Calculated properties

## GaSiO3 (space group P-31m)
LAK results
heat of formation: -2.5 eV/atom

## Cs2KRbS6 (cesium potassium rubidium sulfide) (space group Cm, monoclinic)
DFT (PBEsol) results
heat of formation: -0.9 eV/atom

## rock-salt SnTe (space group Fm-3m, cubic)
DFT (r2SCAN) results
heat of formation: -0.3 eV/atom
experimental value: formation enthalpy -14.5 kcal/mol (298 K)

## Cs2K2ZnBi2 (space group R-3m)
hybrid DFT (HSE06) results
heat of formation: -0.4 eV/atom

## W2Ir3Co3 (space group Pm)
DFT (r2SCAN) results
heat of formation: -0.2 eV/atom

## Pb7Si (lead silicide) (space group P-4m2, tetragonal)
DFT (r2SCAN) results
heat of formation: 0.3 eV/atom

## Pb3Ni2O5 (space group Cmmm)
DFT (PBEsol) results
heat of formation: -0.9 eV/atom

## TaCr2Ga (space group P4/mmm)
DFT (PBEsol) results
heat of formation: 0.0 eV/atom

## Y2Zr2Se7 (space group C2/m)
MACE-MPA-0 (machine-learned potential) results
heat of formation: -1.4 eV/atom

## MoRu3NiSi7 (molybdenum ruthenium nickel silicide) (space group Pmm2, orthorhombic)
PET-OMat-S (machine-learned potential) results
remark: doubtful: it relaxed to a cell whose proportions differ from the given one's by over 8%
heat of formation: -0.3 eV/atom

## AgCu2MnSe4 (silver copper manganese selenide) (space group P1, triclinic)
DFT (r2SCAN) results
heat of formation: -0.3 eV/atom

## Cs2YInI6 (cesium yttrium indium iodide) (space group P4/mmm, tetragonal)
hybrid DFT (HSE06) results
remark: doubtful: it includes the strain energy of another functional's geometry
heat of formation: -1.4 eV/atom

## CoPtPd2Si4 (space group Pm)
DFT (LDA) results
heat of formation: -0.7 eV/atom

## Mg-Pd-Zn compound MgPd5Zn2 (space group I4/mmm, tetragonal)
hybrid DFT (HSE06) results
heat of formation: -0.7 eV/atom

## AgFeS2 (silver iron sulfide) (space group P63/mmc, hexagonal)
WC results
remark: doubtful: it includes the strain energy of another functional's geometry
heat of formation: -0.3 eV/atom

## GaSc7N8 (gallium scandium nitride) (space group R-3m, rhombohedral)
SevenNet-0 (machine-learned potential) results
heat of formation: -1.7 eV/atom